{"compound": "CuNiGeO₄", "space_group": "Imma, #74", "system": "(1 0 3) surface plane", "method": "r2SCAN+U", "surface energy γ [J/m2]": 1.3}
{"compound": "MoFe2Ga4", "space_group": "I4/mmm", "system": "(100) surface", "method": "r2SCAN", "surface energy γ [J/m2]": 1.7}
{"compound": "cobalt silicide Co₃Si", "space_group": "Cmcm, #63", "system": "(2 2 1) surface plane", "method": "PBEsol", "surface energy γ [J/m2]": 2.4}
{"compound": "BiAuSe2", "space_group": "C2/m", "system": "(112) surface", "method": "r2SCAN+rVV10", "remark": "perhaps lowered by a distortion", "surface energy γ [J/m2]": 0.3}
{"compound": "V₁₂Cu₃Ga₄AlN₄", "space_group": "R3, #146", "system": "(011̄2) surface plane", "method": "r2SCAN", "surface energy γ [J/m2]": 2.5}
{"compound": "V-Tc-Mn-Ru compound V₃Tc₃MnRu", "space_group": "R3̄m, #166", "system": "(415̄0) surface plane", "method": "r2SCAN+rVV10", "surface energy γ [J/m2]": 3.5}
{"compound": "PdAs₂O₆ (palladium metaarsenate)", "space_group": "P3̄1m, #162", "system": "(0001) surface plane", "method": "r2SCAN", "surface energy γ [J/m2]": 0.9}
{"compound": "RbLi(NO₃)₂", "space_group": "Pc, #7", "system": "(0 1 1) surface plane", "method": "r2SCAN", "surface energy γ [J/m2]": 0.2}
{"compound": "sodium thallium bromide NaTlBr₄", "space_group": "P2₁/c, #14", "system": "(1 1 1) surface plane", "method": "r2SCAN+rVV10", "surface energy γ [J/m2]": 0.2}
{"compound": "InAl4N5", "space_group": "P21", "system": "(10-3) surface", "method": "r2SCAN", "surface energy γ [J/m2]": 2.1}
{"compound": "strontium tin nitride SrSnN₂", "space_group": "R3̄m, #166", "system": "(101̄4) surface plane", "method": "r2SCAN", "surface energy γ [J/m2]": 0.7}
{"compound": "SrLaAlTiO₆", "space_group": "F4̄3m, #216", "system": "(2 1 1) surface plane", "method": "r2SCAN", "surface energy γ [J/m2]": 1.5}
{"compound": "sodium iron aluminum hydride NaFeAlH₆", "space_group": "F4̄3m, #216", "system": "(2 2 1) surface plane, non-spin-polarized", "method": "r2SCAN", "remark": "perhaps lowered by a distortion", "surface energy γ [J/m2]": 0.6}
{"compound": "Mn2AlC", "space_group": "P63/mmc", "system": "(20-21) surface", "method": "r2SCAN", "surface energy γ [J/m2]": 1.8}
{"compound": "TiCuSi", "space_group": "Pnma", "system": "(013) surface", "method": "r2SCAN", "surface energy γ [J/m2]": 2.1}
{"compound": "LaCuAl", "space_group": "P-62m", "system": "(20-21) surface", "method": "r2SCAN+rVV10", "surface energy γ [J/m2]": 1.3}